DFT results

formula, space group, functional, remark, ω_max(Γ) [1/cm]
chalcopyrite silver aluminum telluride, -, r2SCAN+rVV10, without LO-TO splitting, 318
TiSn2O6, #136, HSE, without LO-TO splitting, 789